First-principles data

Zr4Sb2O13 [P1]
functional: r2SCAN meta-GGA
compression modulus: 154 GPa

orthorhombic CoFe₂Tc [Cmcm]
functional: GGA-PBEsol
magnetic moment per atom: 0.00 μB per atom

tetragonal CuIr₂LiMn₄Pt₄ [P4/mmm]
functional: r2SCAN meta-GGA
rigidity modulus: 81 GPa
E-modulus: 211 GPa

GeSi2O2 [P1]
functional: r2SCAN meta-GGA
ρ: 3.19 g/cm3
energy relative to competing phases: 61 meV atom⁻¹
cohesive energy Ec: 5.53 eV per atom